amorphous HfO2 with 6.7 OH per nm², reaction O-H* + HfCl4 → O-HfCl3* + HCl at a full inhibitor layer of hexafluoroacetylacetone (enol) (bound by Hhfac + OH* → C5HO2F6* + H2O; 2.5 per nm²), less one molecule per cell,, 1.19 nm² cell | r2SCAN+rVV10 (remark: one patch of a glass that a learned potential made; the reference layer relaxed to a lower form) | Bader charge of the reacting Hf atom at the transition state: 2.51 e | Bader charge of the reacting Cl atom at the transition state: -0.36 e